AgInSbS4 (Imma, No. 74), substitutional Br impurity at the S site (next to 1 Ag, 1 In and 2 Sb), 1 in 16 by DFT (r2SCAN) → density of states within about 0.4 eV of the Fermi level 0.287 states/eV per atom
ordered FeS0.5Se0.5 (P4mm, No. 99) by HSE06+D3(BJ) → density of states within about 0.4 eV of the Fermi level 0.284 states/eV per atom
PdPt3Ni6 (Pm) by DFT (PBEsol) → formation energy -0.02 eV/atom
Pd2Sn3 (P63/mmc) by DFT (r2SCAN) → density of states within about 0.4 eV of the Fermi level 0.320 states/eV per atom